dimanganese antimonide (Mn2Sb) (No. 129) by DFT (PBEsol) (remark: not the ground state) → unit-cell parameter a 3.865 Å, unit-cell parameter c 6.222 Å, mass density 8.275 g/cm³, avg. NN distance rNN 2.615 Å, minimum atomic pair distance r_min 2.597 Å [expt.: a = 4.078, c = 6.557 Å (Cu2Sb type), density 7 g/cm³ (tetragonal, 298 K)]